First-principles data

Within r2SCAN+rVV10, AgV3Se6 [P-31m] (element: Ag) is found to have an average binding energy of the Ag atoms of -0.15 eV per atom, a relative volume increase over the lattice with all silver extracted of 14.1 %, an energy above the convex hull of competing phases for the host emptied of all silver of 10 meV per atom, a mean silver binding energy of -0.15 eV and an energy above hull (E_hull) of the Ag-free host framework of 10 meV per atom.